Computed values

Compound; System; Theory; Remark; Initial-state Zn 1s core-level binding energy shift relative to the Zn average in the defect-free film [eV]; Zn 1s binding energy shift without final-state effects, relative to the same atom in the absence of the defect [eV]
amorphous InGaZnO4; "Zn atom (neighbours O at 1.96, 1.97, 1.97 and 2.38 Å; nearest metal In at 3.04 Å; 2.77 Å from the defect) at an O vacancy (charge +2; the missing O was bonded to 1 Ga and 2 Zn; nearest metals Zn at 2.2 Å, Ga at 2.5 Å, Zn at 2.8 Å, Ga at 3.1 Å and Ga at 3.5 Å)"; r²SCAN; "not checked against measurements; a learned potential made the glass; without the cell's charged background, about 0.2 eV higher per unit of positive charge; with the core hole its sign may differ"; 0.51; 0.80